Simulation summary

## InCu3O2 (P2)
MACE-MPA-0+D3(BJ) (machine-learned potential) results
remark: without LO-TO splitting
ω_max(Γ): 642 cm-1

## tolbachite (cupric chloride), two-dimensional crystal, 1 monolayer
MACE-MPA-0+D3(BJ) (machine-learned potential) results
cleavage energy: 0.18 J m-2

## orthorhombic Pb2Li7 (Cmmm), Sb_Pb defect (next to 13 Li and 1 Pb), 1 out of 8
PW91 results
density of states within about 0.4 eV of the Fermi energy: 0.223 states/eV per atom

## zinc-blende SiGe
GGA-PBE results
heat of formation: 0.03 eV per atom

## SnSi3 (R-3m), In substituting for Sn, 1 in 8
DFT-LDA results
density of states within about 0.4 eV of the Fermi energy: 0.100 states/eV per atom

## trigonal GaIn3N3As(11-20) (P3m1), slab thickness = 3.6 Å
GGA-PBEsol results
ionisation energy: 5.40 eV

## hexagonal ZnMgSe2(10-10) (P63mc), slab thickness = 3.6 Å
GGA-PBE results
ionisation energy: 5.96 eV

## orthorhombic SnGeSi4 (Imm2)
PW91 results
average electron effective mass: 0.27 m_e

## AgAl (P-6m2)
PET-MAD-S 1.6 (machine-learned potential) results
heat of formation: -0.02 eV per atom

## trigonal Ga2PSb(11-20) (P3m1), slab thickness = 4.1 Å
GGA-PBE results
calculated E_g (direct): 1.609 eV

## Al2O3 (aluminium oxide), (100) slab, approx. thickness 12 Å, Sc instead of the outermost Al
GGA-PBE results
ionisation energy: 6.64 eV

## cubic HgMgLu4S8 (F-43m)
mBJ results
average electron effective mass: 0.29 m_e